Simulation summary

SevenNet-0 (machine-learned potential) gives Ca2CdTe2S (Immm, #71) a G_Hill of 19.04 GPa, a VRH Young's modulus of 49.58 GPa, a νH of 0.302, a longitudinal wave velocity of the polycrystalline aggregate of 3.826 km s⁻¹, a transverse wave speed cT in a polycrystalline solid of 2.038 km s⁻¹ and a Debye characteristic temperature from elastic data of 220.8 K.

N12 predicts that BeCdO2 (beryllium cadmium oxide) (Pmn21, #31) has a lowest zone-center optical phonon frequency (negative if imaginary) of 77.77 cm⁻¹, a mean high-frequency relative permittivity of 4.710 and a long-wavelength refractive index n∞ averaged over polarisation directions of 2.170.